| compound | space group | case | theory | remark | result |
|---|---|---|---|---|---|
| B1 MgO | - | Sc on the Mg site next to Ga on the Mg site, charge +1, spin 1/2, about C2v symmetry, nucleus: O with 4 Mg at 2.02 to 2.14 Å and 1 Sc at 2.10 Å, 2.36 Å from the atom with the most spin, mean of 2 alike | r2SCAN on HSE06 geometries | this charge is never the stable one; in a test radical the isotropic part was over 25% off the all-electron value | isotropic ¹⁷O hyperfine coupling a -126 MHz; axial ¹⁷O hyperfine coupling b (A∥ = a + 2b) -13.3 MHz |
| monoclinic ZrO2 | - | Mn on the Zr site, charge -2, spin 5/2, about C1 symmetry, nucleus: O with 3 Zr at 2.11 to 2.20 Å and 1 Mn at 2.23 Å, 2.23 Å from the atom with the most spin, mean of 2 alike | hybrid DFT (HSE06) | - | isotropic ¹⁷O hyperfine coupling a -5.93 MHz; axial ¹⁷O hyperfine coupling b (A∥ = a + 2b) -0.92 MHz; quadrupole coupling eQVzz/h of ¹⁷O -0.66 MHz; field-gradient asymmetry η 0.48; net spin on the atom (in its Voronoi cell) 0.035 electrons; net s spin on the atom (in its PAW sphere) 0.003 electrons |
| alpha-Al2O3 | - | Ca on the Al site next to C on the Al site, charge +1, spin 1/2, about C1 symmetry, nucleus: O with 3 Al at 1.78 to 1.94 Å, 2.2 Å from the atom with the most spin | DD-PBE0 on HSE06 geometries | a lower, rearranged state exists | isotropic ¹⁷O hyperfine coupling a -69.8 MHz; axial ¹⁷O hyperfine coupling b (A∥ = a + 2b) -38.4 MHz; quadrupole coupling eQVzz/h of ¹⁷O 5.76 MHz; net spin on the atom (in its Voronoi cell) 0.226 electrons |
| ordered Hf0.5Zr0.5O2 | No. 7 | H at an interstitial site next to W on the Hf site, polar orthorhombic phase, Hf and Zr in alternate (001) planes, charge -2, spin 1/2, about C1 symmetry, nucleus: O with 1 Hf at 2.04 Å, 1 W at 2.06 Å, 1 Zr at 2.06 Å and 1 H at 2.20 Å, 2.06 Å from the atom with the most spin | PBEsol on HSE06 geometries | - | isotropic ¹⁷O hyperfine coupling a 2.01 MHz; axial ¹⁷O hyperfine coupling b (A∥ = a + 2b) -5.85 MHz; quadrupole coupling eQVzz/h of ¹⁷O -2.77 MHz; net spin on the atom (in its Voronoi cell) 0.048 electrons |
| hexagonal La2O3 | - | O interstitial next to Si on the La site, charge +2, spin 1/2, about Cs symmetry, nucleus: O with 1 O at 1.32 Å and 5 La at 2.58 to 3.20 Å, 1.32 Å from the atom with the most spin | hybrid DFT (HSE06) | - | isotropic ¹⁷O hyperfine coupling a -32.6 MHz; axial ¹⁷O hyperfine coupling b (A∥ = a + 2b) -64.1 MHz; quadrupole coupling eQVzz/h of ¹⁷O -14.2 MHz; field-gradient asymmetry η 0.87; net spin on the atom (in its Voronoi cell) 0.353 electrons; net s spin on the atom (in its PAW sphere) 0.006 electrons |
| rutile (TiO2) | - | Hg on the Ti site, charge -1, spin 1/2, about Ci symmetry, nucleus: O with 2 Ti at 1.93 to 1.94 Å and 1 Hg at 2.13 Å, 2.13 Å from the atom with the most spin, mean of 2 alike | DD-PBE0 on HSE06 geometries | this charge is never the stable one | isotropic ¹⁷O hyperfine coupling a -36.3 MHz; axial ¹⁷O hyperfine coupling b (A∥ = a + 2b) -34.6 MHz; quadrupole coupling eQVzz/h of ¹⁷O -6.50 MHz; net spin on the atom (in its Voronoi cell) 0.212 electrons |
| α-quartz SiO2 | P3221 | Tc on Si's site, charge +1, spin 1, about C2 symmetry, nucleus: O with 2 Si at 1.60 to 1.62 Å, 3.53 Å from the atom with the most spin, mean of 2 alike | DD-PBE0 on HSE06 geometries | - | isotropic ¹⁷O hyperfine coupling a -0.41 MHz; axial ¹⁷O hyperfine coupling b (A∥ = a + 2b) -0.30 MHz; quadrupole coupling eQVzz/h of ¹⁷O -5.37 MHz; net spin on the atom (in its Voronoi cell) 0.001 electrons |
| beta-Ga2O3 | C2/m | Mg on Ga's site next to Mg on Ga's site, charge 0, spin 1, on the Ga site with 4 O at a mean 1.84 Å and the Ga site with 6 O at a mean 2.00 Å, about C1 symmetry, nucleus: O with 1 Ga at 1.88 Å and 2 Mg at 1.97 to 2.08 Å, with the most spin | r2SCAN on HSE06 geometries | in a test radical the isotropic part was over 25% off the all-electron value | isotropic ¹⁷O hyperfine coupling a -47.2 MHz; axial ¹⁷O hyperfine coupling b (A∥ = a + 2b) -54.4 MHz |
| baddeleyite-type HfO2 | - | H at an interstitial site next to Nb on the Hf site, charge -1, spin 1/2, about C1 symmetry, nucleus: O with 3 Hf at 2.14 to 2.19 Å, 1 Nb at 2.25 Å and 1 H at 2.26 Å, 2.25 Å from the atom with the most spin | hybrid DFT (HSE06) | - | isotropic ¹⁷O hyperfine coupling a 2.52 MHz; axial ¹⁷O hyperfine coupling b (A∥ = a + 2b) -2.15 MHz; quadrupole coupling eQVzz/h of ¹⁷O 0.90 MHz; field-gradient asymmetry η 0.68; net spin on the atom (in its Voronoi cell) 0.016 electrons; net p spin on the atom (in its PAW sphere) -0.001 electrons |
| zircon-type HfSiO4 | - | F on the O site next to Al on the Si site, charge -1, spin 1/2, about Cs symmetry, nucleus: O with 1 Si at 1.60 Å and 2 Hf at 2.18 to 2.19 Å, 2.18 Å from the atom with the most spin, mean of 2 alike | r2SCAN on HSE06 geometries | this charge is never the stable one; in a test radical the isotropic part was over 25% off the all-electron value | isotropic ¹⁷O hyperfine coupling a 2.50 MHz; axial ¹⁷O hyperfine coupling b (A∥ = a + 2b) -1.05 MHz |
| rutile GeO2 | No. 136 | Si on the Ge site next to Al on the Ge site, charge 0, spin 1/2, about Cs symmetry, nucleus: O with 1 Si at 1.78 Å and 2 Ge at 1.90 to 1.95 Å, 2.54 Å from the atom with the most spin, mean of 2 alike | DD-PBE0 on HSE06 geometries | - | isotropic ¹⁷O hyperfine coupling a -3.53 MHz; axial ¹⁷O hyperfine coupling b (A∥ = a + 2b) -5.76 MHz; quadrupole coupling eQVzz/h of ¹⁷O 6.93 MHz; net spin on the atom (in its Voronoi cell) 0.029 electrons |
| c-BN | - | N vacancy next to O on the N site, charge +1, spin 1/2, about Cs symmetry, nucleus: O with 3 B at 1.54 to 1.55 Å, part of the defect, 2.27 Å from the atom with the most spin | r2SCAN on HSE06 geometries | this charge is never the stable one; in a test radical the isotropic part was over 25% off the all-electron value | isotropic ¹⁷O hyperfine coupling a -38.0 MHz; axial ¹⁷O hyperfine coupling b (A∥ = a + 2b) -4.94 MHz |
| cubic Y2O3 | - | N on the O site next to Al on the Y site, charge +2, spin 1/2, on the Y site with 6 O at a mean 2.28 Å, about C1 symmetry, nucleus: O with 1 N at 1.39 Å and 3 Y at 2.27 to 2.54 Å, 1.39 Å from the atom with the most spin | DD-PBE0 on HSE06 geometries | - | isotropic ¹⁷O hyperfine coupling a -18.7 MHz; axial ¹⁷O hyperfine coupling b (A∥ = a + 2b) -32.3 MHz; quadrupole coupling eQVzz/h of ¹⁷O -11.5 MHz; net spin on the atom (in its Voronoi cell) 0.174 electrons |
| wurtzite ZnO | - | N on the O site next to Cu on the Zn site, charge -1, spin 1/2, about C3v symmetry, nucleus: O with 3 Zn at 1.95 Å and 1 Cu at 2.04 Å, 2.04 Å from the atom with the most spin, mean of 3 alike | DD-PBE0 on HSE06 geometries | - | isotropic ¹⁷O hyperfine coupling a -10.8 MHz; axial ¹⁷O hyperfine coupling b (A∥ = a + 2b) -5.03 MHz; quadrupole coupling eQVzz/h of ¹⁷O 0.95 MHz; net spin on the atom (in its Voronoi cell) 0.026 electrons |
| rutile SnO2 | P42/mnm | F on O's site next to In on Sn's site, charge +1, spin 1/2, about Cs symmetry, nucleus: O with 2 Sn at 2.17 to 2.18 Å and 1 In at 2.29 Å, with the most spin | hybrid DFT (HSE06) | - | isotropic ¹⁷O hyperfine coupling a -52.3 MHz; axial ¹⁷O hyperfine coupling b (A∥ = a + 2b) -131 MHz; quadrupole coupling eQVzz/h of ¹⁷O -13.5 MHz; field-gradient asymmetry η 0.27; net spin on the atom (in its Voronoi cell) 0.900 electrons; net s spin on the atom (in its PAW sphere) 0.013 electrons |